Simulation summary

r2SCAN predicts that Ag1 La1 Zn11 (#12) has an interband contribution to ε2 at 0.5 eV of 99, an interband contribution to ε2 at 0.75 eV of 65, an interband contribution to ε2 at 1 eV of 43, an interband contribution to ε2 at 1.25 eV of 37, an interband contribution to ε2 at 1.5 eV of 39 and an interband contribution to ε2 at 2 eV of 33.